DFT results

Within RPBE ΔSCF on r2SCAN+rVV10 geometries, a Sr atom (bonded to 10 C) of gaseous bis(pentamethylcyclopentadienyl)strontium (Sr(C5Me5)2) (isolated molecule) (remark: its lab check passed, but lacked some of these elements; its calibration, in a metal, may not carry over) is found to have a core-level Sr 3d5/2 binding energy (from the vacuum level, calibrated to one measured line) of 138.76 eV.